compound	system	method	result
third transition state in the aqueous cleavage of the Si-O bond of Si(OH)3-OTi(OH)3 (a cluster model of a silicate of Ti) by HF	3 further explicit waters, etchant at 1 mol/L, associative path; at this point: Si-O breaks	ωB97M-V/SMD//B3LYP-D4	Wiberg bond index of the Si–O bond to the leaving group 0.24; q_IAO(central Si) 1.95 e; leaving-oxygen IAO charge -0.78 e
first transition state in the aqueous cleavage of the Si-O bond of SiF3-OSiH3 (a cluster model of SiO2) by acid hydrolysis with H3O⁺	3 further explicit waters, etchant at 1 mol/L, associative path; at this point: Si-O forms and H transfer	ωB97M-V/SMD//B3LYP-D4	Wiberg bond index of the Si–O bond to the leaving group 0.75; q_IAO(central Si) 2.07 e; leaving-oxygen IAO charge -1.02 e; Wiberg index of the developing Si···O bond 0.25
third transition state in the aqueous cleavage of the Si-O bond of Si(NHSiH3)2(OH)-OSiH3 (a cluster model of silicon oxynitride) by water (helped by H3PO4)	3 further explicit waters, etchant at 1 mol/L, associative path; at this point: H transfer	ωB97M-V/SMD//B3LYP-D4	Wiberg bond index of the Si–O bond to the leaving group 0.44; q_IAO(central Si) 1.80 e; leaving-oxygen IAO charge -0.90 e
third transition state in the aqueous cleavage of the Si-O bond of SiF3-OSi(NH2)3 (a cluster model of silicon oxynitride) by HF	3 further explicit waters, etchant at 1 mol/L, associative path; at this point: Si-F forms and H transfer	ωB97M-V/SMD//B3LYP-D4	Wiberg bond index of the Si–O bond to the leaving group 0.58; q_IAO(central Si) 1.97 e; leaving-oxygen IAO charge -1.02 e; Wiberg index of the developing Si···F bond 0.17
third intermediate in the aqueous cleavage of the Si-O bond of SiF3-OB(OH)3⁻ (a cluster model of borosilicate glass) by HF	3 further explicit waters, etchant at 1 mol/L, associative path; at this point: adduct	ωB97M-V/SMD//B3LYP-D4	Wiberg bond index of the Si–O bond to the leaving group 0.43; q_IAO(central Si) 2.00 e; leaving-oxygen IAO charge -0.73 e
the second transition state in the aqueous cleavage of the Si-O bond of SiF2-O in the ring SiF2O(SiH2O)2 (a cluster model of strained SiO2) by HF	3 further explicit waters, etchant at 1 mol/L, associative path; at this point: Si-O breaks and H transfer	ωB97M-V/SMD//B3LYP-D4	Wiberg bond index of the Si–O bond to the leaving group 0.25; q_IAO(central Si) 2.07 e; leaving-oxygen IAO charge -0.88 e
the second intermediate in the aqueous cleavage of the Si-O bond of Si(OH)F2-OSiH3 (a cluster model of SiO2) by HF with acetic acid	3 further explicit waters, etchant at 1 mol/L, its parts already together, associative path; at this point: adduct	ωB97M-V/SMD//B3LYP-D4	Wiberg bond index of the Si–O bond to the leaving group 0.40; q_IAO(central Si) 2.02 e; leaving-oxygen IAO charge -0.86 e
intermediate in the aqueous cleavage of the Si-O bond of Si(CH3)(OCH3)(CH2OC(O)(C(CH3)(=CH2)))-OCH3 by OH⁻	3 further explicit waters, etchant at 1 mol/L, associative path; at this point: adduct	ωB97M-V/SMD//B3LYP-D4	Wiberg bond index of the Si–O bond to the leaving group 0.45; q_IAO(central Si) 1.62 e; leaving-oxygen IAO charge -0.74 e